According to DFT (r2SCAN), Zr₆MgN [P-1] has a L* of 78, a CIELAB a* of 0.00, a CIELAB b* (+ yellow, − blue) of 3 and a C* value in CIELAB color space of 3. At the DFT (r2SCAN) level, PdCdCsF₅ [Imma] shows a volume per atom of 17.9 Å³ per atom. According to r²SCAN+U, Pu₂BaCs₂O₇ [I4/mmm] has a Bader partial charge averaged over Cs sites of 0.85 e, a Bader partial charge averaged over Ba sites of 1.59 e, a Bader partial charge averaged over Pu sites of 2.57 e and a Bader partial charge averaged over O sites of -1.20 e. According to hybrid DFT (HSE06), K2Mg3Cl8 [C2/m] has a calculated band gap of 6.47 eV. According to r²SCAN+U, PuBaCsCl₆ [P-31c] has a Pu–Cl nearest-neighbor distance of 2.74 Å, a Ba–Cl nearest-neighbor distance of 3.07 Å and a Cs–Cl nearest-neighbor distance of 3.51 Å. According to DFT (r2SCAN), InTa₂C [P6₃/mmc] has an ε1 at 633 nm of 7.7 and an imaginary part of the dielectric constant at a wavelength of 633 nm of 14. According to r²SCAN+rVV10, C6H13CdNO9 [P21] has a rate of change of the band gap with pressure of 89.7 meV/GPa, a calculated band gap volume deformation potential of -2.52 eV, a calculated derivative of the smallest direct gap with respect to ln V of -2.53 eV and a bulk modulus (K) of 28.1 GPa. At the DFT (r2SCAN) level, Sc2ZrAgO [P4/mmm] shows a plasma frequency of 3.17 eV, an rms electron group velocity at EF of 4.01 ×10⁵ m/s, a ρ0λ product of 20.2 ×10⁻¹⁶ Ω m², a lowest free-carrier plasma energy of 2.55 eV, a largest principal plasma frequency of 4.15 eV and a ρλ product along the best axis of 12.5 ×10⁻¹⁶ Ω m². According to DFT (r2SCAN), GaCuY₂ [P4/mmm] has an Y-site Vzz of -0.94 ×10²¹ V/m², a quadrupole asymmetry parameter for yttrium of 0.00, a Cu-site Vzz of 0.89 ×10²¹ V/m², a quadrupole asymmetry parameter for copper of 0.00, an absolute value of the nuclear quadrupole coupling constant of copper of 4.74 MHz and a position of the highest-frequency peak in the copper NQR spectrum of 2.37 MHz. According to DFT (r2SCAN), GaNb₈ [Fmmm] has a L* of 83, a CIELAB a* of 2, a CIELAB b* (+ yellow, − blue) of 7 and a C* value in CIELAB color space of 8. At the DFT (r2SCAN) level, Cr₆TbGe₆ [Amm2] shows a closest Ge–Ge contact distance of 2.53 Å, a closest Cr–Cr contact distance of 2.56 Å, a Cr–Ge nearest-neighbor distance of 2.57 Å and a Tb–Ge nearest-neighbor distance of 2.88 Å. According to DFT (r2SCAN), Ga₈FeZr₂ [P4/mmm] has a magnetic moment per atom of 0.00 μ_B/atom. According to DFT (r2SCAN), CeBa₂Li₂O₅ [C2/m] has a rate of change of the band gap with pressure of -13.6 meV/GPa, a calculated band gap volume deformation potential of 1.08 eV, a calculated derivative of the smallest direct gap with respect to ln V of -0.62 eV and a bulk modulus (K) of 79.6 GPa. According to DFT (r2SCAN), RhY₂Se [Cmcm] has an ε1 at 633 nm of 3.4 and an imaginary part of the dielectric constant at a wavelength of 633 nm of 15. According to hybrid DFT (HSE06), AlN₂H₆I₃ [C2/m] has a calculated band gap of 3.23 eV. At the DFT (r2SCAN) level, OsHgCa₂O₆ [R3] shows an Os–O nearest-neighbor distance of 1.86 Å, a Hg–O nearest-neighbor distance of 2.19 Å and a Ca–O nearest-neighbor distance of 2.29 Å.